DFT results

According to rev-vdW-DF2 with HSE06 band edges, Ir on Si's site in α-quartz SiO2 in P3221 (with the pure elements as reservoirs) (remark: not converged with the cell's size; not checked against measurements) has a formation energy with Fermi level in mid gap of 9.93 eV and a most stable charge with Fermi level in mid gap of 0.00 e.
According to optB88-vdW//r2SCAN+rVV10, the reaction TiCl4 → TiCl3* + Cl* at a full inhibitor layer of acetylacetone (enol) (bound by Hacac → C5H7O2* + ½ H2; 2.5 per nm²) on bare Ru(0001) (1.57 nm² cell) (remark: not checked against measurements; other bonds change too; the inhibitors move aside, over an unknown barrier) has a reaction energy (from the separated reactants to the adsorbed products) of -0.95 eV.
At the LAK level, O on N's site in a stack of amorphous HfO2 and amorphous SiO2 between TiN(001) electrodes with 1.7 more O per nm² (4.2 Å inside the electrode from interface 1 (with the amorphous HfO2), at a site bonded to 6 Ti, 8.6×10¹³ per cm²) (remark: one site in one model; not checked against measurements) shows a formation energy at the electrode's Fermi level (against O2 molecules and N2 molecules) of -1.67 eV.
At the r2SCAN+rVV10//rev-vdW-DF2 level, Si$_{2}$Cl$_{6}$* dissociation to 2 SiCl$_{3}$* on the Si termination of CoSi$_{2}$(111) (remark: not checked against measurements) shows a reaction energy (each species adsorbed separately) of -1.92 eV.
According to rev-vdW-DF2, Rh(CH2CHCHCH) adsorbed on Rh(111) (remark: this method missed its lab check) has a formation energy (against Rh(s), CH4(g) and H2(g)) of 4.18 eV.
According to LC-ωPBE-D3(BJ)/SMD//B3LYP-D4 with no outer waters, the aqueous conversion of [Cu(H2PO4)2(H2O)4] (octahedral, doublet, ligand bound by 2 phosphoryl O, protonated at phosphoryl O ×4) to [Cu(H2PO4)2(H2O)3] (square pyramidal, doublet, ligand bound by 2 phosphoryl O, protonated at phosphoryl O ×4) (balanced by liquid water; ligand, in any protonation state: phosphate) (remark: not checked against measurements) has a standard Gibbs energy change at 25 °C of -8.4 kJ/mol.
At the ωB97M-V/SMD//B3LYP-D4 level, the 2nd TS for Si-N cleavage with OH⁻(aq) as the etching species and the Si(NH$_{2}$)$_{3}$-N(CH$_{3}$)SiH$_{3}$ cluster standing in for SiCN (3 further explicit waters, etchant at 1 mol/L, associative path; at this point: H transfer) shows a Si-N Wiberg bond order (bond to the leaving group) of 0.68, an intrinsic atomic orbital charge on the central Si of 1.68 e and an intrinsic atomic orbital charge on the leaving N of -1.01 e.
According to scalar-relativistic r2SCAN, the Sr + Lu system (two neutral atoms in free space) (lowest electronic state found, classical scattering by the repulsive part of the potential, by centre-of-mass energy) (remark: not checked against measurements) has a momentum-transfer cross section (at 100 eV) of 5.08 Å², a momentum-transfer cross section (at 300 eV) of 3.20 Å², a momentum-transfer cross section (at 1000 eV) of 1.80 Å² and a momentum-transfer cross section (at 3000 eV) of 1.00 Å².